Computed values

| formula | symmetry | case | functional | volume [Å³/atom] |
|---|---|---|---|---|
| Zn₆SSe₂Te₃ | Aem2 | - | Stillinger-Weber (force field) | 25.2 |
| Zn₄Hg₃Se₃Te₄ | R3m | under biaxial strain of -2% in the (0001) plane | DFT-r2SCAN | 28.1 |
| ordered Ba₀.₅Sr₀.₅HgSb | P3̄m1 | at 6 GPa | PET-OMAD-S (machine-learned potential) | 26.7 |
| ilmenite cadmium metastannate | - | +2.4% [11̄00] uniaxial strain | PET-MAD-S 1.6 (machine-learned potential) | 13.1 |